{"compound": "Cd1 Mg1 S5 Zn3", "space_group": "R3m", "system": "+1% uniaxial strain along [1-100]", "method": "GGA-PBEsol", "cell length c [Å]": 47.94, "density [g/cc]": 3.902, "mean distance to the closest neighbouring atom [Å]": 2.351, "shortest S–neighbor distance in the first coordination shell [Å]": 2.310, "longest S–neighbour distance in the first coordination sphere [Å]": 2.510, "average transverse strain [%]": -0.314}
{"compound": "WO3", "space_group": "P4/nmm", "system": "-3.6% biaxial strain in the (100) plane", "method": "HSE", "cell length c [Å]": 3.836, "observed": "unstrained WO3 (α (tetragonal), P4/nmm): a = 5.25, c = 3.915 Å (phase stable 720 to 900 C)"}
{"compound": "Ag2 Ca1 In1", "space_group": "Fm-3m", "system": "at 3 GPa", "method": "GGA-PBEsol", "remark": "without LO-TO splitting", "ω_max(Γ) [cm⁻¹]": 217}
{"compound": "Ag1 Cd4 La1 Mg1", "space_group": "P4/mmm", "method": "WC", "heat of formation [eV per atom]": -0.12}
{"compound": "Au2 Cu1 Ta4", "space_group": "Cmmm", "system": "on the lattice of Ta4CuNi2", "method": "DFT-LDA", "density of states within about 0.2 eV of the Fermi energy [states/eV per atom]": 0.641}
{"compound": "HfIrPdIn", "space_group": "F-43m", "method": "rSCAN", "density of states within about 0.2 eV of the Fermi energy [states/eV per atom]": 0.549, "mean magnitude of the group velocity on the Fermi surface [10⁵ m/s]": 5.087}
{"compound": "Al1 Cl1 I2", "space_group": "P1", "method": "r2SCAN0", "calculated band gap [eV]": 4.35}
{"compound": "Ir1 K1 Te2", "space_group": "P-3m1", "method": "r²SCAN", "calculated direct gap E_g,dir [eV]": 1.347}
{"compound": "BaCaAu4Si4", "space_group": "Cmmm", "method": "r²SCAN", "heat of formation [eV per atom]": -0.48}
{"compound": "Ir2 Sm1 Sn2", "space_group": "I4/mmm", "method": "GGA-PBEsol", "heat of formation [eV per atom]": -0.43}
{"compound": "Ag1 Sb1 Sn2", "space_group": "P4/mmm", "method": "SCAN+rVV10", "density of states within about 0.2 eV of the Fermi energy [states/eV per atom]": 0.518, "mean magnitude of the group velocity on the Fermi surface [10⁵ m/s]": 9.343}
{"compound": "Ca1 H6 Ir1 K1", "space_group": "F-43m", "method": "HSE", "lowest optical-branch frequency at the BZ center (negative for an imaginary mode) [cm⁻¹]": 124.5}
{"compound": "Cl3 Cs1 I2 Rb4", "space_group": "Immm", "method": "r2SCAN+D3(BJ)-ATM", "remark": "doubtful", "m_h* (harmonic average over directions) [m_0]": 1.532}
{"compound": "La1 Mg2 Sr1", "space_group": "P4/mmm", "method": "r²SCAN", "density of states within about 0.2 eV of the Fermi energy [states/eV per atom]": 0.952, "isotropically averaged Drude plasma energy [eV]": 3.072, "in-plane Drude plasma frequency [eV]": 3.379, "Drude plasma frequency for light polarized along c [eV]": 2.341, "⟨ρλ⟩ (orientational average) [10⁻¹⁶ Ω m²]": 20.32, "bulk resistivity × MFP, basal plane [10⁻¹⁶ Ω m²]": 17.08}
{"compound": "Al3 As2 Ga1 P2", "space_group": "Amm2", "system": "-0.8% uniaxial strain along [100]", "method": "GGA-PBEsol", "lowest optical-branch frequency at the BZ center (negative for an imaginary mode) [cm⁻¹]": 71.46, "mean clamped-ion dielectric constant": 9.590, "static refractive index n(0) averaged over directions": 3.097}
{"compound": "F6 Mn1 Pb1", "space_group": "R-3m", "method": "PET-OMat-S (machine-learned potential)", "compression modulus [GPa]": 55}
{"compound": "Be1 H2", "space_group": "I-42d", "system": "-3.6% uniaxial strain along [100]", "method": "DFT-LDA", "calculated band gap [eV]": 4.28}
{"compound": "Pd1 Si5 W4", "space_group": "P4/mmm", "method": "PET-MAD-S 1.6 (machine-learned potential)", "G_Hill [GPa]": 65.58, "Young's modulus E in the Hill approximation [GPa]": 178.8, "c11 [GPa]": 273.2, "c12 [GPa]": 159.1, "c13 [GPa]": 209.2, "c33 [GPa]": 269.4}
{"compound": "C6H4ClNO2", "space_group": "P1", "system": "at 4 GPa", "method": "r2SCAN+D3(BJ)", "longest N–neighbour distance in the first coordination sphere [Å]": 1.337, "relative volume variation [%]": -15.39}
{"compound": "Ga1 Ge1 La1 Pt2", "space_group": "I4mm", "method": "GGA-PBEsol", "isotropically averaged Drude plasma energy [eV]": 4.767, "in-plane Drude plasma frequency [eV]": 4.693, "Drude plasma frequency for light polarized along c [eV]": 4.910, "⟨ρλ⟩ (orientational average) [10⁻¹⁶ Ω m²]": 11.24, "bulk resistivity × MFP, basal plane [10⁻¹⁶ Ω m²]": 10.59, "out-of-plane (c-axis) ρλ product [10⁻¹⁶ Ω m²]": 12.79}
{"compound": "Ge1 Hg1 S1", "space_group": "P3m1", "system": "+2.4% biaxial strain in the (0001) plane, other dimensions held", "method": "BEEF-vdW", "E(ε) − E(0) [meV atom⁻¹]": 4.678, "direction-averaged in-plane stress σ_ip (positive for tension) [GPa]": 1.082}
{"compound": "Hf1 Se8 Sn2 Zr1", "space_group": "I-4m2", "method": "DFT-LDA", "calculated band gap [eV]": 0.00}
{"compound": "GeTe2", "space_group": "P-3m1", "method": "HISS", "cell volume per atom [Å^3/atom]": 26.8}
{"compound": "B1 Pt2", "space_group": "P6_3/mmc", "method": "r²SCAN", "lattice constant a [Å]": 2.926, "cell length c [Å]": 10.35, "density [g/cc]": 17.36, "mean distance to the closest neighbouring atom [Å]": 2.184}
{"compound": "Ba4 Bi1 O8 Sb1", "space_group": "Cmmm", "method": "rev-vdW-DF2", "calculated band gap [eV]": 1.73}
{"compound": "Cl5 Cs2 F1 K1 Pd1", "space_group": "Cm", "system": "on the lattice of Rb2KPdCl5F", "method": "GGA-PBEsol", "remark": "without LO-TO splitting", "ω_max(Γ) [cm⁻¹]": 472}
{"compound": "delafossite CuGaO2", "space_group": "R-3m", "system": "+1.6% uniaxial strain along [0001], other dimensions held", "method": "r²SCAN", "static dielectric constant κ": 10.1}
{"compound": "Pb2 S1 Se3 Sn2", "space_group": "Pmm2", "method": "MACE-MPA-0 (machine-learned potential)", "lowest optical-branch frequency at the BZ center (negative for an imaginary mode) [cm⁻¹]": -106.2}
{"compound": "Cd1 Mg2 Te6 Zn3", "space_group": "P3m1", "system": "+2.4% biaxial strain in the (0001) plane, other dimensions held", "method": "GGA-PBEsol", "lowest optical-branch frequency at the BZ center (negative for an imaginary mode) [cm⁻¹]": 21.81}
{"compound": "HfZr4Ga", "space_group": "P4/mmm", "method": "HISS+SOC", "density of states within about 0.2 eV of the Fermi energy [states/eV per atom]": 0.834}
{"compound": "Ga2 Ge1 Ni2", "space_group": "C2/m", "method": "PBEsol+DMFT", "largest long-lived d-shell local moment in the paramagnetic state [μ_B]": 0.024, "max. instantaneous d moment [μ_B]": 0.969, "m*/m_band": 1.118}
{"compound": "ordered NbAs0.25P0.75", "space_group": "C2", "method": "GGA-PBEsol", "remark": "without LO-TO splitting", "ω_max(Γ) [cm⁻¹]": 404}